Calculated properties

β-Si3N4(0001) with 6.0 NH2 and 6.0 NH per nm², etch step (*N)2(*NH)Si(NH2) + HBr(g) → (*N)2(*NH)SiBr + NH3(g) (HBr replacing NH2), 1.50 nm² cell | transition-state theory on HSE06-D3(BJ)//r2SCAN+rVV10 (remark: r2SCAN+rVV10 missed its lab check on barriers; a higher saddle may lie on the way; the saddle covers only a later part of the step) | log10 of the first-order rate constant in s⁻¹ for reaction of the adsorbed reactant at 25 °C: -20.9 | log10 of the first-order rate constant in s⁻¹ for reaction of the adsorbed reactant at 250 °C: -6.3 | log10 of the first-order rate constant in s⁻¹ for reaction of the adsorbed reactant at 600 °C: 1.6
amorphous In-Zn-O with In:Zn = 2:1, O atom (neighbours Zn at 1.91 Å (which has 5 O), Zn at 1.92 Å (4 O), In at 2.24 Å (4 O); 3.1 Å from the defect) at an O vacancy (charge 0; the missing O was bonded to 3 In; nearest metals In at 1.3 Å, In at 1.7 Å, In at 3.4 Å, Zn at 3.5 Å and In at 3.5 Å) | r2SCAN with a full core hole (remark: such values missed their lab check; a learned potential made the glass; the structure isn't a minimum in HSE06; it may ionize in a larger cell; includes a lasting rearrangement of the glass) | O K-edge NEXAFS onset shift referenced to the same atom without the defect: -0.37 eV | E$_{centroid}$(with defect) − E$_{centroid}$(without defect) for the same atom's O K-edge absorption: 0.03 eV
conversion of one WCl$_6$(g) with 3 CH$_3$CH(CH$_3$)OH(g) to W(s), releasing 3 CH$_3$C(CH$_3$)O(g) and 6 HCl(g) | CCSD(T) with measured sublimation enthalpies | reaction enthalpy at 298 K: 1.69 eV
In-Ga-Zn oxide (amorphous, 1:4:1 metal atomic ratio), O atom (bonded to 2 Ga and 2 Zn; 3.16 Å from the defect) at an O vacancy holding one H (charge -1; as H on metal; the missing O was bonded to 2 Ga and 1 Zn; nearest metals Zn at 1.6 Å, Ga at 1.7 Å, Ga at 1.9 Å, Ga at 3.2 Å and Ga at 3.2 Å) | r2SCAN meta-GGA (remark: not checked against measurements; a learned potential made the glass; metals trap two of the electrons, and in HSE06 such forms are almost never as stable as charge +1; without the cell's charged background, about 0.2 eV higher per unit of positive charge; with the core hole its sign may differ) | initial-state O 1s binding energy relative to the average for oxygen in the defect-free film: 0.31 eV | initial-state contribution to the O 1s binding energy shift, referenced to the same atom with no defect present: -0.06 eV
diamond cubic Si (Fd-3m, #227), substitutional indium dopant neighboring a substitutional tellurium dopant, charge 0, spin 1/2, about C3v symmetry, nucleus: Si with 4 Si at 2.35 to 2.36 Å, 5.77 Å from the atom with the most spin, mean of 6 alike | HSE06 hybrid DFT (remark: the cell is far too small for this state; the isotropic part lacks core polarization) | ²⁹Si principal hyperfine coupling constant (smallest in magnitude): -21.5 MHz | ²⁹Si principal hyperfine coupling constant (intermediate in magnitude): -21.6 MHz | ²⁹Si HF tensor principal value A$_{ii}$ (largest in magnitude): -22.6 MHz
elementary step H$_2$* → 2H* on Rh(111) in the presence of 7.9 NH* per nm², 1.01 nm² surface supercell | harmonic transition-state theory on rev-vdW-DF2 (remark: this method missed its lab check on clean surfaces' barriers; the layer rearranges into a higher form than its reference, and a lower one may exist) | log10 of the rate constant of the forward reaction in s⁻¹ at 200 °C: 8.1 | log10 of the rate constant of the forward reaction in s⁻¹ at 300 °C: 8.6 | log10 of the rate constant of the forward reaction in s⁻¹ at 400 °C: 9.0 | lg(k$_{rev}$/s⁻¹) at 300 °C, site-normalised, unit coverages: 10.2 | base-10 logarithm of the reaction probability per incident gas molecule at 300 °C, if not blocked by the layer: -3.9
rhombohedral InGaZnO$_4$ (R3m) with Lu substituting for 11.1% of the Zn (1.4×10²¹ dopants per cm³), crystalline, Ga and Zn in distinct layers, ordered neutral dopants, lattice constants fixed at pristine r2SCAN values, SOC neglected | r2SCAN meta-GGA (remark: the same calculation in HSE06 missed its lab check) | m*$_{opt}$ ∥ c (undoped host, rigid bands, same n): 0.519 m0 | optical effective mass perpendicular to the c axis (undoped host, rigid bands, same electron concentration): 0.444 m0
SiH$_3$F(a) → SiH$_3$(a) + F(a) on Ti$_5$Si$_3$(0001)-Si/Ti | RPBE//rev-vdW-DF2 (remark: the program warned about an electronic state; it probably has a faster way to split) | activation energy (E$_a$) relative to the adsorbed reactant state: 0.39 eV | transition-state level on the energy profile, with the gas-phase reactant as zero: -1.42 eV